First-principles data

Crystal & Symmetry & Case & Method & Remark & Result \\
\hline
Sr$_{2}$ZnO$_{3}$ & #71 & neutral V$_{O}$ (next to 2 Zn), 30-atom simulation cell & GW (G₀W₀@HSE06) & doubtful & calculated max. energy gap near E$_{F}$ 1.158 eV; calculated highest occupied to lowest unoccupied eigenvalue gap 1.158 eV \\
LiScPtGe & F-43m & - & hybrid DFT (HSE06) & - & calculated max. energy gap near E$_{F}$ 1.354 eV; calculated highest occupied to lowest unoccupied eigenvalue gap 1.354 eV \\
In$_{2}$GaAs$_{3}$ & #4 & - & HISS & - & calculated max. energy gap near E$_{F}$ 0.879 eV; calculated highest occupied to lowest unoccupied eigenvalue gap 0.879 eV \\
wurtz-stannite Cu$_{2}$HgSiS$_{4}$ & - & Ru$_{Cu}$, 1 in every 8 substituted & hybrid DFT (HSE06) & - & calculated max. energy gap near E$_{F}$ 1.169 eV; calculated highest occupied to lowest unoccupied eigenvalue gap 1.169 eV; total magnetic moment per cell 3 μB; highest spin moment of any atom 2.061 μB \\